First-principles data

Compound, Symmetry, System, Method, Remark, Result
orthorhombic ZnBiI, Cmcm, +1.6% strain applied along the [001] axis, HSE06+D3(BJ), -, calculated smallest direct gap 0.421 eV
Ge3S4Se2, P3m1, -, SOGGA11, doubtful: it includes the strain energy of another functional's geometry, E_form -0.1 eV atom⁻¹
1T-NbSe2, P-3m1, -, r²SCAN+D3(BJ), -, N(E) within ~0.2 eV of EF 0.599 states/eV per atom; Fermi-surface average of vF 4.552 10⁵ m/s
orthorhombic YLuO3, Pnma, under biaxial strain of +3% in the (001) plane, PBEsol, -, static dielectric constant κ 40
orthorhombic Mn6Al2GaSi3, Immm, -, r2SCAN, -, V/N 12 Å³ per atom
tetragonal La2Ru4ZnSn3, P-4m2, using the La2Ru4ZnGe3 cell parameters, r2SCAN, -, mean nearest-neighbour distance 2.624 angstrom; mean distance between the Sn site and its first-shell neighbors 2.500 angstrom
orthorhombic Zr2NiSi2, Immm, -, BEEF-vdW, -, calculated band gap 0.0 eV
KMg4Sb3, R-3m, -, r2SCAN, -, lowest optical phonon frequency at Γ (imaginary shown as negative) 50.45 cm⁻¹
monoclinic Pb2ZnSe3, Cc, using the Cd2ZnSe3 cell parameters, HSE06, -, lowest optical phonon frequency at Γ (imaginary shown as negative) 27.07 cm⁻¹
orthorhombic Sc2SSe2, Immm, -, LDA, doubtful: the gap is so narrow that the bands may be crossed or inverted, calculated band gap 0.0 eV
monoclinic Cd3ZnSe3Te, Cm, -, MGGAC, -, electron effective mass m* 0.16 mₑ
cubic Rb3SeO4H, P-43m, -, MACE-MPA-0 (machine-learned potential), -, longitudinal wave speed cL in a polycrystal 3.820 km s⁻¹; aggregate shear-wave velocity VS 2.029 km s⁻¹; elastic Debye temperature θD 239.1 K